DFT results

At the r2SCAN+rVV10 level, C20H15N2OP (P-1, #2) shows an energy above hull (E_hull) of 221 meV per atom, an E_coh of 5.29 eV/atom and a D_calc of 1.37 g/cm³.

At the DFT-r2SCAN level, LiCa2MnH6 (lithium calcium manganese hydride) (Fm-3m, #225) shows an electron DOS mass m_de of 5.5 mₑ, a conduction band effective density of states N_c at 300 K of 3.2e+20 per cm³, a gap to the next-higher conduction band of 0.71 eV, a hole effective mass m_h* of 8.3 mₑ, a hole density-of-states effective mass of 28 mₑ and a N_v at 300 K of 3.7e+21 per cm³.

According to r2SCAN+rVV10, La6Sb3AsSe2 (C2/m, #12) has a formation enthalpy of -1.8 eV/atom.

At the DFT-r2SCAN level, Bi2LuO4Br (P4/mmm, #123) shows a C11 of 177 GPa, a C12 of 97.1 GPa, a C13 of 33.6 GPa, a C33 of 86.4 GPa, a C44 of 28.3 GPa and a C66 of 93.4 GPa.

According to DFT-r2SCAN, La4Pt3Si (lanthanum platinum silicide) (Pmm2, #25) has a La 5d projected DOS at the Fermi level (states/eV per La atom) of 0.77, a La 4f projected DOS at the Fermi level (states/eV per La atom) of 0.088, a Pt 5d projected DOS at the Fermi level (states/eV per Pt atom) of 0.11 and a Si 3p projected DOS at the Fermi level (states/eV per Si atom) of 0.36.

At the DFT-r2SCAN level, intermetallic NiCu (P4/nmm, #129) shows a 400–700 nm absorption cross section per volume of a sphere in water in the small-particle limit of 18 μm²/μm³ and a 700–1350 nm absorption cross section per volume of a sphere in water in the small-particle limit of 3.7 μm²/μm³.

According to DFT-r2SCAN, intermetallic Y2ScAl2 (P4/mbm, #127) has an Al-site V_zz of -0.76 ×10²¹ V/m², an Al quadrupolar asymmetry parameter η_Q of 0.49, an Al quadrupolar coupling constant C_Q (absolute value) of 2.70 MHz and a highest nuclear quadrupole resonance frequency of aluminum of 0.778 MHz.

At the DFT-r2SCAN level, Ta4NbRh (Cmmm) shows a C11 of 334 GPa, a C12 of 152 GPa, a C13 of 179 GPa, a C22 of 336 GPa, a C23 of 157 GPa and a C33 of 334 GPa.

According to r2SCAN+rVV10, RbAgNpTe3 (rubidium silver neptunium telluride) (Cmcm, #63) has a 4p-projected electron count per Rb site in the occupied bands of 6.0, a normalized first moment of the occupied Rb 4p projected density of states about the VBM of -10.91 eV, a 4d-projected electron count per Ag site in the occupied bands of 9.8, a normalized first moment of the occupied Ag 4d projected density of states about the VBM of -3.93 eV, a 6d-projected electron count per Np site in the occupied bands of 2.4 and a 5f-projected electron count per Np site in the occupied bands of 4.0.

According to DFT-r2SCAN, Na5IO4Cl2 (Amm2, #38) has a volume per atom of 19 Å³ per atom.

At the r2SCAN+rVV10 level, KC4O3SF9 (P-1, #2) shows a hole density-of-states effective mass of 13 mₑ, a N_v at 300 K of 1.2e+21 per cm³ and a valence-band separation E_v1 − E_v2 of 0.04 eV.

According to r2SCAN+rVV10, CsLi2Sb (cesium lithium antimonide) (Pmmn, #59) has an average electron effective mass of 0.31 mₑ.

According to DFT-r2SCAN, intermetallic La3Rh2CuIn3 (P-62m, #189) has an ε_2^inter(0.5 eV) of 70, an ε_2^inter(0.75 eV) of 38, an ε_2^inter(1 eV) of 28, an ε_2^inter(1.25 eV) of 25, an ε_2^inter(1.5 eV) of 27 and an ε_2^inter(2 eV) of 19.

At the DFT-r2SCAN level, Ag2Cr2TiS6 (P-31m) shows an average volume of silver atoms by Bader partitioning of 18.2 Å3, an average volume of chromium atoms by Bader partitioning of 9.5 Å3, an average volume of titanium atoms by Bader partitioning of 8.8 Å3 and an average volume of sulfur atoms by Bader partitioning of 23.1 Å3.

At the DFT-r2SCAN level, ordered LaIn0.25Al0.75 (R-3m, #166) shows a real part of the relative permittivity at 633 nm of -3.8 and an ε_2 at 633 nm of 20.

At the DFT-HSE06 level, CaGa2O4 (calcium gallium oxide) (Pna21, #33) shows a calculated E_g (direct) of 4.87 eV and a calculated band gap including spin-orbit coupling of 4.87 eV.